When ZnSiSb2 [No. 122] is calculated with MS1, the hole effective mass m_h* harmonically averaged over directions is 0.126 mₑ.
We ran r2SCAN+rVV10 on CoZr6As2 [No. 157] and found that its density of states within about 0.4 eV of the Fermi energy is 0.794 states/eV per atom.
When the (100) HfScMg surface [No. 129] (6.3 Å film) is calculated with DFT-r2SCAN, the mean distance to the closest neighbouring atom is 3.002 Å, the slab thickness between the outermost nuclei is 4.768 Å and the minimum nearest-neighbour distance is 2.924 Å.
We ran TM on ordered Mo0.75W0.25Pt2 [No. 12] (remark: doubtful: it includes the strain energy of another functional's geometry) and found that its formation energy per atom is -0.36 eV atom⁻¹.
We ran DFT-HSE06 on the (100) Cu5Pt4 surface [No. 139] (15.8 Å film) and found that its calculated E_gap is 0.00 eV.
We ran DFT-PBEsol on a neutral Si vacancy (VSi) (site 3 of 11) in Sn2GeSi11 [No. 8] (42-atom cell) and found that its calculated highest occupied to lowest unoccupied eigenvalue gap is 0.000 eV.
When VCa6O8 [No. 225] is calculated with BLYP, the total magnetic moment per atom is 0.07 Bohr magnetons per atom.
When the (10-10) CoIr2Ru3 surface [No. 164] (4.6 Å film) is calculated with r2SCAN+rVV10, the total magnetic moment per atom is 0.64 Bohr magnetons per atom.
When Mn substituting for Ti in Ti4As3 [I-43d] (1 in 16) is calculated with DFT-r2SCAN, the density of states within about 0.4 eV of the Fermi energy is 0.710 states/eV per atom, the spin polarisation of the electronic states near the Fermi level is -3.23 %, the net spin magnetisation per cell is 4.015 Bohr magnetons and the max. atomic spin moment m_s is 3.790 Bohr magnetons.
We ran r2SCAN+rVV10 on a neutral Sb vacancy (VSb) (9-fold site) in GaZr2Sb3 [No. 115] (24-atom cell) and found that its density of states within about 0.4 eV of the Fermi energy is 0.438 states/eV per atom.
When Al2S2ClBr [Cm] is calculated with PBEsol+D3, the calculated largest energy gap near the Fermi level is 3.175 eV and the calculated highest occupied to lowest unoccupied eigenvalue gap is 3.175 eV.
When a neutral W vacancy (Vac_W) (4-fold site) in V2W2S5Te3 [No. 6] (24-atom cell, from the pure elements) is calculated with r2SCAN+D3(BJ), the defect formation energy is 3.45 eV.
When Sn at the Ga position (SnGa) (14-fold site) in Ga3RuSc [No. 221] (1 in 18) is calculated with DFT-HSE06, the energy of substitution is -0.06 eV.
When S at the O position (SO) (site 4 of 8) in Zn3Cd2Mg3O8 [No. 8] (1 in 16) is calculated with DFT-HSE06, the calculated largest energy gap near the Fermi level is 2.251 eV and the calculated highest occupied to lowest unoccupied eigenvalue gap is 2.251 eV.
We ran r2SCAN+D3(BJ) on In2ScS4 [No. 12] and found that its lattice parameter a is 6.702 Å, its unit cell dimension b is 3.876 Å, its unit-cell edge length c is 13.15 Å, its ρ is 3.980 g/cm3, its mean distance to the closest neighbouring atom is 2.509 Å and its avg. distance from S to its 3 NNs is 2.540 Å.
We ran DFT-r2SCAN on Ge at the In position (GeIn) in SnInNi3S2 [No. 166] (1 in 4) and found that its lattice parameter a is 5.421 Å, its unit-cell edge length c is 13.12 Å, its average distance from the dopant site to its 6 nearest neighbors is 2.552 Å and its ΔV_atom/V_atom is -0.737 %.
When ordered Ta0.5Nb0.5P [No. 6] is calculated with DFT-r2SCAN, the mean atomic volume is 15.4 A^3/atom.
We ran DFT-r2SCAN on the (11-20) surface of SrYPt2P2 [P-3m1] (8.2 Å film) and found that its density of states within about 0.2 eV of the Fermi energy is 0.533 states/eV per atom.
We ran DFT-PBEsol on the (010) surface of Mn6Co5Ge [Cmmm] (18.1 Å film) and found that its vacuum work function is 4.84 eV.
When the (100) Sn2AgMgSr surface [No. 119] (9.2 Å film) is calculated with r2SCAN+D3(BJ), the surface energy per unit area is 0.99 J/m².
In the lab, bulk HfO2 (phase not stated) shows a band gap of 6.0 eV. When the (100) surface of HfO2 [C2/m] (5.2 Å film) is calculated with DFT-HSE06, the calculated E_gap is 5.41 eV.
When a neutral Ga-on-Nb antisite in Nb2Ga3Al3 [P-4m2] (32-atom cell, from the pure elements) is calculated with DFT-PBEsol, the defect formation energy is 3.01 eV.
We ran rVV10 on a free-standing 2D crystal of SiSe2 [No. 115] (3 layers) and found that its cleavage energy E_cl is 0.36 J/m².
When the (0001) In2Au2Ni3 surface [No. 166] (13.3 Å film) is calculated with HSEsol (remark: doubtful: it includes the strain energy of another functional's geometry), the surface energy per unit area is 1.22 J/m².